Computed values

amorphous phase of InGaZnO₄ (3 K/ps quench), O atom (neighbours Zn at 1.99 Å (which has 4 O), Zn at 2.00 Å (4 O), Ga at 2.06 Å (5 O), In at 2.25 Å (5 O); 2.3 Å from the defect) at an O vacancy (charge +2; the missing O was bonded to 1 In, 1 Ga and 2 Zn; nearest metals Zn at 1.8 Å, Zn at 1.8 Å, Ga at 2.7 Å, In at 3.0 Å and Zn at 3.0 Å), 1 eV broadening, energy scale calibrated to ZnO's measured peak by r²SCAN with half a core hole (remark: not checked against measurements; a learned potential made the glass; includes a lasting rearrangement of the glass) -> O K-edge absorption intensity at the top of peak 1 of 4 (as a cross section) 1.20 Mb, maximum cross-section σ_max of O K-edge absorption peak 2 of 4 1.12 Mb, oxygen K-edge X-ray absorption cross section at peak 3 of 4 0.64 Mb, σ_peak (O K-edge, peak 4 of 4) 0.49 Mb
CF on hydroxylated α-cristobalite SiO₂(101) with 4.9 Q3 silanols per nm², coverage 0.61 per nm², intact by RPBE-D3//r²SCAN+rVV10 (remark: the same calculation in r2SCAN+rVV10 missed its lab check; at best metastable, as a reacted form is lower in r2SCAN+rVV10) -> adsorption energy (negative if bound) -0.30 eV